Calculated properties

Compound & Space group & Method & Remark & Energy of mixing from Ta2CS2 and Ta2CSe2 in the R-3m structure [meV/atom] \\
\hline
Ta$_{2}$CSeS & P2/m & r2SCAN & doubtful: it includes the strain energy of another functional's geometry & -0.318 \\